Calculated properties

We ran r²SCAN+rVV10 on Pt₂Se (platinum selenide) (P4̄m2) and found that its atomic volume is 19.7 A^3/atom.
When FeGe (iron germanide) (P4/mmm) is calculated with DFT (r2SCAN), the r2SCAN saturation magnetization μ_0M_s is 0.00 T.
When NiSO₃·5H₂O (P1) is calculated with r²SCAN+rVV10, the bulk modulus is 36 GPa.
When Mn₄Ir₂Si (manganese iridium silicide) (Pmmm) is calculated with DFT (r2SCAN), the shear modulus is 85 GPa and the modulus of elasticity is 213 GPa.
When Co₂Zn₃Sb₄ (cobalt zinc antimonide) (C2/m) is calculated with r²SCAN+rVV10, the highest magnetic moment on any atom is 1.38 Bohr magnetons, the μ_0M_s is 0.00 T, the absolute value of the spin polarization at E_F is 0.00 % and the energetic preference for ferromagnetism over the lowest-lying alternative ordering is -16 meV per magnetic atom.
When Li₆Mg₆GaAlP₈ (F4̄3m) is calculated with DD-r²SCANH with spin-orbit coupling, the theoretical bandgap is 2.81 eV.
We ran r²SCAN+rVV10 on TiMnAuP (Pm) and found that its mass per unit volume is 9.06 g cm⁻³, its ΔE vs. competing phases is 69 meV per atom, its cohesive energy is 4.72 eV atom⁻¹ and its DOS at E_F is 0.45 per eV per atom.
We ran DFT (r2SCAN) on GaBN2 (P21) and found that its magnetic moment per atom is 0.00 μ_B/atom.
We ran r²SCAN+U+rVV10 on NiFe2Cl6 (P-3m1) (remark: the magnetic order is undecided) and found that its magnetic moment per atom is 0.00 μ_B/atom.
We ran DFT (r2SCAN) on the (111) surface of Ni3SiH (Pm-3m) (no spin) and found that its surface energy is 1.43 J/m².
We ran r²SCAN+rVV10 on Mn₄HTe₂Br₃ (P2₁) and found that its magnetic moment per atom is 0.00 μ_B/atom.
When Cu₂O(NO₃)F (Fdd2) (element: Cu) is calculated with r²SCAN+U (U by linear response), the band gap calculated with r2SCAN+U using its own U and without V is 3.15 eV.
We ran r²SCAN+U on MgCo₂O₃ (magnesium cobalt oxide) (Cmmm) and found that its atomic volume is 9.6 A^3/atom.
We ran DFT (r2SCAN) on Mn₃Ir₉B₄ (manganese iridium boride) (R3m) and found that its mass per unit volume is 16.18 g cm⁻³, its ΔE vs. competing phases is 28 meV per atom, its cohesive energy is 6.47 eV atom⁻¹ and its DOS at E_F is 0.41 per eV per atom.
We ran r²SCAN+rVV10 on Ta₇S₁₂ (tantalum sulfide) (C2/m) and found that its atomic volume is 18.6 A^3/atom.
We ran r²SCAN+rVV10 on NiTi₂Te₅ (nickel titanium telluride) (P3̄m1) and found that its formation energy is -0.66 eV atom⁻¹.
When Au₂SbI (P4/mmm) is calculated with r²SCAN+rVV10, the mass per unit volume is 9.32 g cm⁻³, the ΔE vs. competing phases is 179 meV per atom, the cohesive energy is 2.93 eV atom⁻¹ and the DOS at E_F is 0.32 per eV per atom.
When UReO₆ (uranium rhenium oxide) (R3̄) is calculated with r²SCAN+rVV10 (remark: the magnetic order is undecided), the highest magnetic moment on any atom is 0.41 Bohr magnetons, the μ_0M_s is 0.10 T, the absolute value of the spin polarization at E_F is 100 % and the energetic preference for ferromagnetism over the lowest-lying alternative ordering is 5 meV per magnetic atom.
When H6B8O15 (Pc) is calculated with hybrid DFT (HSE06), the theoretical bandgap is 9.57 eV.
We ran DFT (r2SCAN) on CuIr3O8 (Immm) (remark: the magnetic order is undecided) and found that its magnetic moment per atom is 0.19 μ_B/atom.
We ran r²SCAN+U on LiFeAsO4 (Pc) and found that its theoretical bandgap is 2.23 eV.
When Mn3MoN4 (I-43m) is calculated with DFT (r2SCAN), the highest magnetic moment on any atom is 3.42 Bohr magnetons, the μ_0M_s is 0.00 T, the absolute value of the spin polarization at E_F is 0.00 % and the energetic preference for ferromagnetism over the lowest-lying alternative ordering is -98 meV per magnetic atom.
When BaMn₄As₂Te₂ (I4/mmm) is calculated with r²SCAN+rVV10, the theoretical bandgap is 0.74 eV.
We ran hybrid DFT (HSE06) on Rb₂CuS₂ (rubidium copper sulfide) (Immm) and found that its theoretical bandgap is 1.42 eV.